cleavage of the Si-N bond in Si(NHSiH<sub>3</sub>)<sub>3</sub>-NH<sub>2</sub> (a Si3N4 model cluster) by aqueous F⁻, plus 3 explicit H2O, etchant conc. 1 M, proceeding associatively
functional: r2SCAN-D4/SMD//B3LYP-D4
remark: this method missed its lab check; the change with temperature is unreliable; ωB97M-V's Si-N barriers are far below those from measured etch rates
per-bond log10 TST rate (rate in s⁻¹) for 1 M etchant at T = 80 °C: 3.6

silicon (111) with a full monolayer of OH, one on each top-layer atom, etch step (*Si)3Si(OH) + HCl(g) → (*Si)3SiCl + H2O(g) (HCl replacing OH), periodic slab with a lateral area of 1.15 nm²
functional: RPBE//r2SCAN+rVV10
remark: r2SCAN+rVV10 missed its lab check on barriers; a higher saddle may lie on the way; a lower path may exist; the saddle covers only a later part of the step
ΔE‡ relative to the initial state of the path: 0.84 eV
saddle-point energy relative to the separated-reactant asymptote: 0.81 eV

atomic Cl adsorbed on Si0.5Ge0.5(100)-(2×1), with one H on each dimer atom, surface coverage 0.82 /nm²
functional: r2SCAN+rVV10
remark: not checked against measurements; one random arrangement of the alloy; a bond of the surface opens
binding energy to the surface (negative if bound): -2.25 eV
E<sub>ads</sub> (vs. ½ Cl<sub>2</sub>): -0.94 eV

bare W(110), reaction Hf(NMe2)4 → Hf(NMe2)3* + NMe2* (Hf(NMe2)4 = tetrakis(dimethylamido)hafnium) at a full inhibitor layer of (dimethylamino)trimethylsilane (bound by SiMe3(NMe2) → SiC5H14N* + ½ H2; 2.0 per nm²), 1.48 nm² cell
functional: rev-vdW-DF2//r2SCAN+rVV10
remark: not checked against measurements; an unconfirmed saddle; other bonds change too; the inhibitors move aside, over an unknown barrier
ΔE‡ relative to the separated reactants: 1.26 eV
activation barrier from the adsorbed state: 1.83 eV
ΔE<sub>TS</sub>, inhibited minus uninhibited surface, each at its best site: 4.26 eV

4H-silicon carbide, missing Si atom, 4H polytype, charge -2, spin 1, on the quasi-cubic site of Si, about Cs symmetry, nucleus: C with 4 Si at 1.88 to 1.89 Å, 3.13 Å from the atom with the most spin
functional: PBEsol on HSE06 geometries
remark: not fully relaxed
A<sub>iso</sub>(¹³C): -5.20 MHz
¹³C anisotropic hyperfine parameter b (A∥ = a + 2b): -1.19 MHz
local spin population from Voronoi analysis: 0.047 electrons

SiO<sub>2</sub> in the amorphous state, one Cl2 molecule, closest guest–host pair Cl···O at 2.70 Å, in one cell's bottleneck, bounded by a ring of 9 Si plus 9 O and centred 2.13 Å from the nearest atom of the glass without the guest
functional: r2SCAN on r2SCAN+rVV10 geometries
remark: not checked against measurements; a learned potential made the glass
permeation energy barrier ΔE<sub>perm</sub> (top of the easiest pathway through the glass, with the free gas as zero): 1.83 eV
E<sub>a</sub> for diffusion (highest transition state on the easiest route through the glass vs. the most stable site): 2.03 eV

wurtzite-type AlN with lithium substituted on 2.08% and titanium on 4.17% of the cation sites, zero stress, one Al<sub>45</sub>Ti<sub>2</sub>LiN<sub>48</sub> special quasirandom structure (SQS)
functional: r2SCAN+rVV10
ε<sub>⊥</sub>(0) relative to c at fixed strain: 8.17
static dielectric constant along c at fixed strain: 9.90

HfO2 (Pca21), N on O's site, charge +2, spin 1/2, on the O site with 3 Hf at a mean 2.10 Å, about C1 symmetry, nucleus: O with 3 Hf at 2.05 to 2.14 Å, 2.54 Å from the atom with the most spin
functional: HSE06
remark: the electron may be partly the host's own
¹⁷O isotropic hyperfine coupling constant: -10.6 MHz
uniaxial hyperfine constant b of the oxygen-17 nucleus (A∥ = a + 2b): -5.88 MHz
¹⁷O NQCC: 1.84 MHz
asymmetry parameter of the electric-field-gradient (EFG) tensor: 0.09
local spin population from Voronoi analysis: 0.034 electrons
s-orbital spin population in the atom's PAW sphere: 0.001 electrons

gas-phase dissociation AlH3(NMe3) → AlH3 + NMe3
functional: CCSD(T)//ωB97X-D3(BJ)
remark: not checked against measurements
BDE at 0 K: 1.42 eV

amorphous InGaZnO4, O atom (bonded to 2 In and 1 Ga at 1.90 to 2.09 Å), defect-free, quenched sample 4
functional: HSE06 on r2SCAN geometries
remark: such values missed their lab check; a learned potential made the glass
C_Q(¹⁷O): 3.73 MHz

clean TiN(100), MoOCl4 adsorbed on a full inhibitor layer of bis(dimethylamino)dimethylsilane (bound by SiMe2(NMe2)2 → SiC4H12N* + C2H6N*; 1.1 per nm²), lateral cell area: 1.78 nm²
functional: transition-state theory on r2SCAN+rVV10
remark: not checked against measurements; with estimated vibrations
molecular desorption activation energy from the local Arrhenius slope at 400 °C: 5.75 eV
log10 of the attempt frequency for molecular desorption in s⁻¹ at 400 °C: 18.9
log10 of the first-order rate constant for molecular desorption in s⁻¹ at 250 °C: -36.5
log10 of the first-order rate constant for molecular desorption in s⁻¹ at 400 °C: -24.1
log10 of the first-order rate constant for molecular desorption in s⁻¹ at 550 °C: -16.3

breakdown of CHCC already adsorbed on iridium (211) into CHC* and adsorbed C
functional: harmonic transition-state theory on r2SCAN+rVV10//rev-vdW-DF2
remark: the same calculation in rev-vdW-DF2 missed its lab check on barriers
200 °C forward rate constant, log10(k/s⁻¹): 1.8
300 °C forward rate constant, log10(k/s⁻¹): 3.7
400 °C forward rate constant, log10(k/s⁻¹): 5.0
log₁₀(k_−1/s⁻¹), reverse step, per site with θ = 1 for each reacting adsorbate, T = 300 °C: -3.3